Computed values

formula & symmetry & system & functional & remark & result \\
\hline
Q³ α-cristobalite SiO$_2$(101) surface (4.9 SiOH nm⁻²) & - & band of the twist of CH2 bonded to C and N (mixed with the wag of CH2 bonded to C and N; the higher in wavenumber of 2 such; 2 modes per cell) at the reacting site after the step O-H* + Hf(NEtMe)4 → O-Hf(NEtMe)3* + HNEtMe, supercell cross-section 1.6 nm² & r2SCAN+rVV10 & the product may have lower forms & relative contribution of the named vibration to the band 54 % \\
Mn substituting for Ru at the Σ3 (111)[1-10] symmetric tilt grain boundary in CsCl-type RuAl & - & 6.49 solute atoms per nm² & DFT (r2SCAN) & - & shortest manganese-ruthenium distance 2.32 angstrom; shortest manganese-aluminum distance 2.59 angstrom; Bader charge on the manganese solute 0.01 e; grain boundary expansion relative to the clean boundary, measured along the boundary normal 0.01 angstrom; μ(Mn solute) 3.24 μ_B \\
a 4-layer stack of WS2 in AbA BcB CbC BaB stacking & - & sites lettered from the bottom, anions in capitals & rev-vdW-DF2 & not checked against measurements & average electrostatic potential at the atoms of layer 2 relative to those of layer 1 (layers numbered from the bottom) -52.3 mV; average electrostatic potential at the atoms of layer 3 relative to those of layer 2 (layers numbered from the bottom) -0.6 mV; average electrostatic potential at the atoms of layer 4 relative to those of layer 3 (layers numbered from the bottom) -68.3 mV \\
clean W(110) & - & reaction [C5H7O2]* + Zr(NMe2)4 → NMe2* + [C5H7O2]Zr(NMe2)3* (Zr(NMe2)4 = tetrakis(dimethylamido)zirconium) at a full inhibitor layer of acetylacetone (enol) (bound by Hacac → C5H7O2* + ½ H2; 2.7 per nm²), 1.48 nm² slab cell, gas phase at 10 Pa & transition-state theory on r2SCAN+rVV10 & not checked against measurements; a higher saddle may lie on the way; the product can fall back, so it assumes a further step that takes 1 s; with estimated vibrations & log10 of the site-normalised net rate (s⁻¹) at 150 °C, parallel reactions not considered -32.5; log10 of the site-normalised net rate (s⁻¹) at 250 °C, parallel reactions not considered -27.7; log10 of the site-normalised net rate (s⁻¹) at 350 °C, parallel reactions not considered -24.9 \\
α-alumina & R-3c, No. 167 & Si$_\text{O}$ center, charge state +4, off-site Si (interstitial–vacancy-like), free-carrier scattering neglected, defect concentration 1×10²⁰ cm⁻³, 300 K, RTA & PBEsol (partly with r2SCAN force constants) + T-matrix and Boltzmann transport & the same calculation in r2SCAN missed its lab check on dopants that give free carriers; the defect's scattering is probably a little low & frequency below which phonons carry 50% of the heat 3.7 THz; phonon mean-free-path threshold below which 50% of heat conduction occurs 49 nm \\
Ta/1H-WS$_2$ free-standing monolayer with two adjacent top-face S monovacancies (one Ta atom) & - & - & rev-vdW-DF2 on r2SCAN+rVV10 geometries & the same calculation in r2SCAN+rVV10 missed its lab check & E$_{ads}$ at the most favorable site, referenced to the isolated atom, positive for binding 6.64 eV; ΔE at the most stable site, relative to an adatom on the defect-free sheet -4.40 eV \\
zinc-blende indium phosphide & - & Na$_\text{In}$ center, q = -2, without phonon-carrier scattering & r2SCAN + T-matrix and Boltzmann transport & this method missed its lab check on dopants that give free carriers; the defect's scattering is probably a little low & critical defect density n$_c$ for a 10% loss of lattice thermal conductivity (LTC) at 300 K 1.3e+18 cm^-3; critical defect density n$_c$ for a 50% loss of lattice thermal conductivity (LTC) at 300 K 2.2e+19 cm^-3 \\
amorphous HfO2 with 6.7 OH per nm² & - & reaction WF6 → WF5* + F*, 1.19 nm² cell & optB88-vdW//r2SCAN+rVV10 & r2SCAN+rVV10 missed its lab check on barriers; a higher saddle may lie on the way; includes a rearrangement of the surface; one patch of a glass that a learned potential made; other bonds change too & reaction barrier from the adsorbed state 0.70 eV \\
the gas-phase abstraction PtCl2(CO)2 + SiH3 → PtCl(CO)2 + SiH3Cl & - & - & CCSD(T)//ωB97X-D3(BJ) & the same calculation in ωB97M-V missed its lab check on activation energies; strong spin-orbit coupling is left out; its basis overbinds saddles with such heavy atoms, so the barrier is probably too low & 298 K activation enthalpy for the doublet channel measured from the separated-reactant asymptote -49.3 kJ mol⁻¹ \\
amorphous indium-zinc oxide (5:1 In:Zn) & - & O atom (bonded to 3 In at 2.07 to 2.09 Å), non-defective cell, melt-quench realization 2 & r2SCAN with semicore states & such values missed their lab check; a learned potential made the glass & ¹⁷O quadrupole coupling C_Q (eQV_zz/h) 4.52 MHz \\
H atom adsorbed on Rh(111) at an O precoverage of 6.0 nm⁻² & - & cell cross-section 1.01 nm^2 & r2SCAN+rVV10//rev-vdW-DF2 & the same calculation in rev-vdW-DF2 missed its lab check on clean surfaces; the slab's lower magnetic state isn't used & formation energy with H$_2$(g) as the reference state -0.42 eV; change in adsorption energy relative to the clean surface (positive = weaker binding) 0.21 eV \\
the reaction Ru(tmm)* → Ru(CH2C(CH)CH2)* + H* on Ru(0001) & - & tmm: trimethylenemethane & harmonic transition-state theory on optB88-vdW//rev-vdW-DF2 & the same calculation in rev-vdW-DF2 missed its lab check on barriers & log10 k$_{fwd}$ (s⁻¹) at 200 °C 9.2; log10 k$_{fwd}$ (s⁻¹) at 300 °C 9.9; log10 k$_{fwd}$ (s⁻¹) at 400 °C 10.4; log10(k$_{rev}$/s⁻¹) at 300 °C, per site at unit coverages 6.0 \\
rearranged model of NH$_2$- and NH-bearing amorphous Si$_3$N$_4$ with HF adsorbed at an areal density of 1.7 nm⁻² & - & 1.16 nm^2 surface supercell & RPBE//r2SCAN+rVV10 & a rebuilt layer, which a real surface needn't reach; one patch of a glass that a learned potential made & E$_{vac}$(modified) − E$_{vac}$(unmodified), each relative to the potential deep in the slab -0.07 eV \\
dissociation of adsorbed Al(C$_2$H$_5$)I$_2$ into adsorbed AlI$_2$ and C$_2$H$_5$ on the Al-terminated Al$_3$Ti(110) surface & - & - & optB88-vdW//rev-vdW-DF2 & this method puts whole depositions too far uphill & energy of reaction with all species adsorbed separately 0.21 eV \\
zinc-blende gallium arsenide & F-43m, No. 216 & V$_\text{Ga}$ center, charge -1, spin 1, about C3v symmetry, nucleus: As with 4 Ga at 2.45 to 2.47 Å, 4.12 Å from the atom with the most spin, mean of 3 alike & PBEsol on HSE06 geometries & probably depends on the cell's size; the isotropic part lacks core polarization; in a test radical the isotropic part was over 25% off the all-electron value & isotropic hyperfine coupling to arsenic-75 4.95 MHz; axial component T of the As-75 hyperfine tensor (A∥ = a$_{iso}$ + 2T) 5.50 MHz \\
Si & Fd-3m & ordered alloy with Sn on 1 of 32 Si sites, neutral Si31Sn cell of symmetry I-43m, in shear on (111) along [11-2], other stresses relaxed & DFT (r2SCAN) & - & deformation energy (1.4% strain in shear) 0.7 meV/atom; deformation energy (3.5% strain in shear) 4.5 meV/atom; deformation energy (7% strain in shear) 17.3 meV/atom; deformation energy (10.5% strain in shear) 37.6 meV/atom; deformation energy (14% strain in shear) 63.9 meV/atom; deformation energy (17.5% strain in shear) 95.1 meV/atom \\